Calculated properties

Calculations on LuOF (R-3m) with PBE yield a heat of formation of -3.74 eV/atom. Calculations on rhombohedral Al2GaN4Sc (R3m, rhombohedral) with PBEsol yield a heat of formation of -1.22 eV/atom. With PBE, we obtain for α-ThSi2-type LaSi2 (I41/amd) a heat of formation of -0.66 eV/atom. Measurements on it find a formation enthalpy of -44.4 kcal/mol (298 K). Calculations on rhombohedral Al4AsN3 (R3m, rhombohedral) with PBEsol yield a heat of formation of -0.98 eV/atom. With LDA, we obtain for antiperovskite CInSc3 a heat of formation of -0.77 eV/atom. With PBE, we obtain for trigonal Al2CNNb4 (P-3m1, trigonal) a heat of formation of -0.65 eV/atom. With r2SCAN, we obtain for L12 HfRh3 a heat of formation of -0.78 eV/atom. With r²SCAN+SOC, we obtain for hexagonal AuPd2Sn (P-6m2, hexagonal) (remark: doubtful: it includes the strain energy of another functional's geometry) a heat of formation of -0.19 eV/atom. Calculations on cubic Ag3AuMg4Sb4 (P-43m, cubic) with optB88-vdW (remark: doubtful: it includes the strain energy of another functional's geometry) yield a heat of formation of -0.22 eV/atom. Calculations on Nb4Si2CN (P-3m1) with PET-MAD-S 1.6 (machine-learned potential) yield a heat of formation of -0.70 eV/atom. With PBE+D3(BJ), we obtain for cubic F3IK4 (Pm-3m, cubic) a heat of formation of -2.39 eV/atom. Calculations on tetragonal AlCuTa2 (P4/mmm, tetragonal) with PET-OMat-S (machine-learned potential) yield a heat of formation of -0.08 eV/atom.